First-principles data

- In$_{2}$Ba$_{3}$O$_{6}$ (space group No. 139): PBEsol elastic stiffness c33 154.9 GPa, elastic stiffness c44 38.61 GPa, Poisson's ratio from the Hill-averaged bulk and shear moduli 0.329, polycrystalline longitudinal sound velocity 4.801 km/s, v$_{t}$ (polycrystal) 2.425 km/s, Debye temperature Θ$_{D}$ from the average sound velocity 314.4 K
- sulfur (S) (space group No. 154): r2SCAN (remark: doubtful: it relaxed to a cell whose proportions differ from the given one's by over 8%) elastic stiffness c33 121.0 GPa, elastic stiffness c44 4.31 GPa, Poisson's ratio from the Hill-averaged bulk and shear moduli 0.272; vs measured: S (amorphous, glassy): Poisson's ratio = 0.379 (273 K)
- Cd4S3Te (space group P3m1): r2SCAN elastic stiffness c33 88.65 GPa, elastic stiffness c44 13.10 GPa, Poisson's ratio from the Hill-averaged bulk and shear moduli 0.366, polycrystalline longitudinal sound velocity 3.878 km/s, v$_{t}$ (polycrystal) 1.782 km/s, Debye temperature Θ$_{D}$ from the average sound velocity 197.6 K
- HfB2 (space group P6/mmm), on the lattice of AlB2: PBEsol elastic stiffness c33 743.7 GPa, elastic stiffness c44 421.1 GPa, Poisson's ratio from the Hill-averaged bulk and shear moduli 0.181, polycrystalline longitudinal sound velocity 8.407 km/s, v$_{t}$ (polycrystal) 5.249 km/s, Debye temperature Θ$_{D}$ from the average sound velocity 844.9 K; vs measured: unstrained HfB2 (P6/mmm): Poisson's ratio = 0.12 (298 K), Debye temperature = 499 K (calorimetric, low-temperature heat capacity)
- ordered Ge$_{2.5}$Sn$_{0.5}$N$_{4}$ (space group No. 82): PBEsol elastic stiffness c33 214.3 GPa, elastic stiffness c44 126.8 GPa, Poisson's ratio from the Hill-averaged bulk and shear moduli 0.286, hardness (Vickers, empirical estimate) 12.70 GPa, polycrystalline longitudinal sound velocity 6.878 km/s, v$_{t}$ (polycrystal) 3.764 km/s
- hexagonal lithium antimonide (space group No. 194): PBEsol elastic stiffness c33 75.13 GPa, elastic stiffness c44 16.14 GPa, Poisson's ratio from the Hill-averaged bulk and shear moduli 0.158, polycrystalline longitudinal sound velocity 4.458 km/s, v$_{t}$ (polycrystal) 2.843 km/s, Debye temperature Θ$_{D}$ from the average sound velocity 345.6 K
- wurtzite cadmium telluride, started as wurtzite: PBEsol elastic stiffness c33 70.03 GPa, elastic stiffness c44 11.64 GPa, Poisson's ratio from the Hill-averaged bulk and shear moduli 0.350, polycrystalline longitudinal sound velocity 3.202 km/s, v$_{t}$ (polycrystal) 1.537 km/s, Debye temperature Θ$_{D}$ from the average sound velocity 158.4 K; vs measured: CdTe (F-43m): Debye temperature = 162 K; CdTe (zincblende, F-43m): Poisson's ratio = 0.41, longitudinal speed of sound = 3.4 km/s (300 K), transverse speed of sound = 1.7 km/s (300 K)
- GaScO$_{3}$ (space group No. 161), on the lattice of ScAlO3: PBEsol elastic stiffness c33 293.2 GPa, elastic stiffness c44 87.62 GPa, Poisson's ratio from the Hill-averaged bulk and shear moduli 0.352, polycrystalline longitudinal sound velocity 8.182 km/s, v$_{t}$ (polycrystal) 3.913 km/s, Debye temperature Θ$_{D}$ from the average sound velocity 613.6 K
- ordered GaP$_{0.5}$As$_{0.5}$ (space group No. 160): PBE elastic stiffness c33 145.7 GPa, elastic stiffness c44 40.57 GPa, Poisson's ratio from the Hill-averaged bulk and shear moduli 0.227, hardness (Vickers, empirical estimate) 6.895 GPa, polycrystalline longitudinal sound velocity 5.312 km/s, v$_{t}$ (polycrystal) 3.158 km/s
- HgCd$_{5}$S$_{5}$Se (space group No. 157): r2SCAN elastic stiffness c33 91.32 GPa, elastic stiffness c44 13.88 GPa, Poisson's ratio from the Hill-averaged bulk and shear moduli 0.373, polycrystalline longitudinal sound velocity 3.876 km/s, v$_{t}$ (polycrystal) 1.743 km/s, Debye temperature Θ$_{D}$ from the average sound velocity 197.4 K
- 2H-WTe2 (space group P63/mmc): rVV10 elastic stiffness c33 50.91 GPa, elastic stiffness c44 17.20 GPa, Poisson's ratio from the Hill-averaged bulk and shear moduli 0.214
- CoIr2Si6 (space group I4/mmm): PBE elastic stiffness c33 230.9 GPa, elastic stiffness c44 54.35 GPa
- ZnGe$_{2}$HfO$_{5}$ (space group No. 156): r²SCAN+rVV10 elastic stiffness c33 29.52 GPa, elastic stiffness c44 3.59 GPa, Poisson's ratio from the Hill-averaged bulk and shear moduli 0.353
- Pb$_{3}$Sn$_{2}$Ge$_{5}$ (space group No. 119): PBE elastic stiffness c33 58.30 GPa, elastic stiffness c44 27.02 GPa, Poisson's ratio from the Hill-averaged bulk and shear moduli 0.268, polycrystalline longitudinal sound velocity 3.270 km/s, v$_{t}$ (polycrystal) 1.840 km/s, Debye temperature Θ$_{D}$ from the average sound velocity 191.3 K
- SnCuPF (space group P4/mmm): PBEsol elastic stiffness c33 326.5 GPa, elastic stiffness c44 19.12 GPa, Poisson's ratio from the Hill-averaged bulk and shear moduli 0.293, polycrystalline longitudinal sound velocity 4.823 km/s, v$_{t}$ (polycrystal) 2.608 km/s, Debye temperature Θ$_{D}$ from the average sound velocity 337.6 K
- B4 magnesium oxide: PBEsol elastic stiffness c33 105.1 GPa, elastic stiffness c44 61.55 GPa, Poisson's ratio from the Hill-averaged bulk and shear moduli 0.339, polycrystalline longitudinal sound velocity 7.716 km/s, v$_{t}$ (polycrystal) 3.811 km/s, Debye temperature Θ$_{D}$ from the average sound velocity 559.0 K; vs measured: MgO (cubic, Fm-3m): Poisson's ratio = 0.175 (polycrystal, 293 K); MgO (periclase, Fm-3m): transverse speed of sound = 6.01 km/s (298 K, isotropic average from elastic moduli), Debye temperature = 946 K (single crystal); MgO (rock salt, Fm-3m): longitudinal speed of sound = 9.696 km/s (293 K, Hill average of single-crystal constants, resonance)